gas-phase DI process e⁻ + Mo(C6H6)(CO)3 → 2e⁻ + Mo(CO)3⁺ + C6H6 by ωB97M-V//ωB97X-D3(BJ) (remark: not checked against measurements) => thermochemical threshold at 0 K 10.36 eV
the gas-phase dissociative ionization e⁻ + MnI(CO)2 → MnI(CO) + CO⁺ + 2 e⁻ by B2GP-PLYP-D3(BJ)//ωB97X-D3(BJ) (remark: not checked against measurements; spin-contaminated) => thermochemical threshold at 0 K 14.77 eV
gas-phase dissociative ionization e⁻ + GaCl(NMe2)2 → Ga(NMe2)2⁺ + Cl + 2 e⁻ by ωB97M-V//ωB97X-D3(BJ) (remark: not checked against measurements) => thermochemical threshold at 0 K 10.77 eV
gas-phase dissociative electron attachment e⁻ + Zr(OMe)3 → Zr(OMe)2 + OCH3⁻ by CCSD(T)//ωB97X-D3(BJ) (remark: not checked against measurements; a ground state's spin is unsure) => thermochemical threshold at 0 K 3.69 eV
gas-phase EI fragmentation pathway CH2FCHF2 + e⁻ → CH2FCHF + F⁺ + 2e⁻, parent molecule: 1,1,2-trifluoroethane by B2GP-PLYP-D3(BJ)//ωB97X-D3(BJ) (remark: this method's mean absolute error is over its lab check's limit) => thermochemical threshold at 0 K 22.33 eV
gas-phase ion-pair formation e⁻ + GaMe(AsH3) → Ga(AsH3)⁺ + CH3⁻ + e⁻ by CCSD(T)//ωB97X-D3(BJ) (remark: not checked against measurements) => thermochemical threshold at 0 K 7.96 eV
gas-phase EI fragmentation pathway ScBr3 + e⁻ → ScBr2 + Br⁺ + 2e⁻ by PBE0-D3(BJ)//ωB97X-D3(BJ) (remark: not checked against measurements) => thermochemical threshold at 0 K 16.22 eV
gas-phase EI fragmentation pathway NbO(NH2)3 + e⁻ → Nb(NH2)3 + O⁺ + 2e⁻ by PBE0-D3(BJ)//ωB97X-D3(BJ) (remark: not checked against measurements; a structure keeps a stray imaginary mode) => thermochemical threshold at 0 K 21.55 eV
gas-phase ion-pair formation e⁻ + Al(SiMe3)Cl → Al(SiMe3)⁺ + Cl⁻ + e⁻ by ωB97M-V//ωB97X-D3(BJ) (remark: not checked against measurements) => thermochemical threshold at 0 K 6.86 eV
gas-phase electron-impact dissociative ionization e + OsO3F → OsO3⁺ + F + 2e by B2GP-PLYP-D3(BJ)//ωB97X-D3(BJ) (remark: not checked against measurements; spin-contaminated) => thermochemical threshold at 0 K 13.85 eV
gas-phase ion-pair formation e⁻ + BMe2(NHtBu) → BMe(NHtBu)⁺ + CH3⁻ + e⁻ by B2GP-PLYP-D3(BJ)//ωB97X-D3(BJ) (remark: not checked against measurements) => thermochemical threshold at 0 K 9.76 eV
gas-phase dissociative ionization e⁻ + AlH3(PMe3) → AlH2(PMe3) + H⁺ + 2 e⁻ by ωB97M-V//ωB97X-D3(BJ) (remark: not checked against measurements) => thermochemical threshold at 0 K 17.14 eV
gas-phase dissociative electron attachment e⁻ + S(OMe)2 → S(OMe)⁻ + OCH3 by r²SCAN-D4//ωB97X-D3(BJ) (remark: not checked against measurements) => thermochemical threshold at 0 K 0.94 eV
the gas-phase dissociative ionization e⁻ + GeOF → GeF + O⁺ + 2 e⁻ by CCSD(T)//ωB97X-D3(BJ) (remark: not checked against measurements) => thermochemical threshold at 0 K 17.54 eV
gas-phase ion-pair formation e⁻ + Te(NH2)(NEtMe) → Te(NH2)⁻ + NEtMe⁺ (rearranged) + e⁻ by B2GP-PLYP-D3(BJ)//ωB97X-D3(BJ) (remark: not checked against measurements) => thermochemical threshold at 0 K 5.51 eV
the gas-phase ion-pair formation e⁻ + Hf(tBu)(OMe)3 → Hf(OMe)3⁺ + tBu⁻ + e⁻ by r²SCAN-D4//ωB97X-D3(BJ) (remark: not checked against measurements) => thermochemical threshold at 0 K 8.83 eV